Q: What does DFT-PBEsol give for tetragonal CrNbS<sub>2</sub>O<sub>10</sub> [P4] (ε_[100] = +2%, uniaxial)?
A: The magnetic moment per atom is 0.2 μB per atom.

Task: estimate the DFT-PBEsol result for a nanosheet of CrPS<sub>4</sub>.
Answer: magnetic moment per atom 0.5 μB per atom

Q: What does DFT-r2SCAN give for Na5NiSO2 [P4/mmm]?
A: The magnetic moment per atom is 0.1 μB per atom.

Task: estimate the DFT-PBEsol result for orthorhombic Mn<sub>2</sub>Fe<sub>3</sub>Ni<sub>7</sub> [Fmmm] (+1% (001) biaxial strain).
Answer: magnetic moment per atom 1.5 μB per atom

Task: estimate the DFT-r2SCAN result for Sr2ZrRuO6 [P4/mmm].
Answer: magnetic moment per atom 0.2 μB per atom

Task: estimate the DFT-r2SCAN result for tetragonal MnCoPt [I4mm].
Answer: magnetic moment per atom 0.0 μB per atom

Q: What does PBE+U give for farringtonite-type Co3P2O8 [P21/c]?
A: The magnetic moment per atom is 0.2 μB per atom.

Q: What does DFT-r2SCAN give for hexagonal CoCu [P-6m2]?
A: The magnetic moment per atom is 0.9 μB per atom.

Task: estimate the DFT-HSE06 result for tetragonal Co<sub>2</sub>OS [P-4m2] (FM state).
Answer: magnetic moment per atom 0.5 μB per atom

Task: estimate the DFT-PBE result for tetragonal MnO<sub>2</sub> [I4<sub>1</sub>/amd] (remark: not the ground state).
Answer: magnetic moment per atom 1.0 μB per atom

Task: estimate the DFT (LDA) result for trigonal SrMn<sub>2</sub>As<sub>2</sub> [P-3m1] (-2% (0001) biaxial strain) (remark: not the ground state).
Answer: magnetic moment per atom 0.8 μB per atom

Task: estimate the HSEsol result for Mn2Sb2Te5 [P-3m1] (spins alternating (10-11) planes).
Answer: magnetic moment per atom 0.0 μB per atom